DFT results

Si(110) surface with all other surface sites capped by H, reaction PH3(g) → PH2* + H* (dissociative adsorption) at two bonded surface atoms (bare Si and bare Si), A = 1.25 nm² per surface cell
functional: transition-state theory on HSE06-D3(BJ)//r2SCAN+rVV10 with a CCSD(T) cluster correction
remark: r2SCAN+rVV10 missed its lab check on barriers
log10 of the reaction rate per free site in s⁻¹ from the gas at 1 Torr and 400 °C: 3.8
log10 of the reaction rate per free site in s⁻¹ from the gas at 1 Torr and 600 °C: 3.5
log10 of the reaction rate per free site in s⁻¹ from the gas at 1 Torr and 800 °C: 3.3
log10 of the reaction rate per free site in s⁻¹ from the gas at 1 Torr and 1000 °C: 3.2
log10 k<sub>ads</sub>→TS (k in s⁻¹) at 400 °C: 7.5
log10 k<sub>ads</sub>→TS (k in s⁻¹) at 600 °C: 8.7

hydroxylated α-cristobalite SiO<sub>2</sub>(101) surface with a single-silanol density of 4.9 OH/nm², etch step (*O)3SiF + H2O(g) → (*O)2SiF(OH) + *OH (H2O breaking the Si-O back bond), surface area of 1.63 nm² per cell
functional: transition-state theory on RPBE//r2SCAN+rVV10
remark: r2SCAN+rVV10 missed its lab check on barriers; a higher saddle may lie on the way
log10 of the reaction rate per free site (s⁻¹) from the gas at 1 Torr and 25 °C: -24.6
log10 of the reaction rate per free site (s⁻¹) from the gas at 1 Torr and 250 °C: -13.1
log10 of the reaction rate per free site (s⁻¹) from the gas at 1 Torr and 600 °C: -6.9
log10 k<sub>ads</sub>→TS (s⁻¹) at 25 °C, adsorbed state as reactant: -18.7
log10 k<sub>ads</sub>→TS (s⁻¹) at 250 °C, adsorbed state as reactant: -5.4
log10 k<sub>ads</sub>→TS (s⁻¹) at 600 °C, adsorbed state as reactant: 1.6